DFT results

PET-MAD-S 1.6 (machine-learned potential) run on HgZn3Te4 (Cm) finished: energy of formation = -0.48 eV per atom
PBE+D3(BJ) run on CdSnS2 (R3m), free-standing 2D crystal, 2-layer finished: hole mass (harmonic mean over directions) = 0.273 m_e
HSE06@PBE run on BAl2As2Sb (Imm2) finished: calculated band gap = 1.43 eV
WC run on Ge3Si3N8 (R-3m) finished: calculated widest gap near the Fermi level = 2.546 eV, calculated gap between filled and empty levels = 2.546 eV
r2SCAN run on Heusler TiAlRu2 (Fm-3m), Nb substituting for Al, 12.5% Nb finished: lattice constant a = 6.078 Å, mean distance from the doped site to its 8 nearest neighbours = 2.632 Å, change in volume per atom = 1.040 %
PBEsol run on CuAu-ordered InGaP2 (P-4m2) finished: lattice constant a = 3.989 Å, lattice constant c = 5.688 Å
r2SCAN run on In2BrI(010) surface (Amm2), film thickness 11.6 Å finished: electron affinity = 3.52 eV
MACE-MPA-0 (machine-learned potential) run on Ti2AlN (P63/mmc), neutral N vacancy, 32-atom cell, from the pure elements finished: defect formation energy = 4.35 eV